{"compound": "Ge₂Al₃GaO₈", "space_group": "P1", "method": "r2SCAN", "ω_max(Γ) of the simulation cell [cm-1]": 1018, "ΔH_mix relative to GeGa₂O₄ (Ama2) and GeAl₂O₄ (Ama2) [meV/atom]": 1.676}
{"compound": "Ta₂Ru₃Al", "space_group": "Cmmm", "method": "SevenNet-l3i5 (machine-learned potential)", "remark": "doubtful: it relaxed to a cell whose proportions differ from the given one's by over 8%; without LO-TO splitting", "highest phonon wavenumber at q = 0 (without LO–TO splitting) [cm-1]": 269}
{"compound": "Ti4VIr3", "space_group": "I4/mmm", "method": "PBEsol", "c33 [GPa]": 378.2, "c44 [GPa]": 84.50, "Poisson's ratio (Hill)": 0.329, "speed of sound (longitudinal, polycrystalline) [km/s]": 5.402, "v_t (polycrystal) [km/s]": 2.724, "Debye temperature derived from elastic moduli [K]": 374.0}
{"compound": "WCr₂O₈", "space_group": "P3̄m1", "method": "r2SCAN+rVV10", "cell volume per atom [Å³ per atom]": 13.4}